First-principles data

In2P4SnZn in No. 121 by hybrid DFT (HSE06) -> magnetic moment 0.00 μB/atom
BiSc2Te in No. 57 by DFT (PBEsol) -> magnetic moment 0.00 μB/atom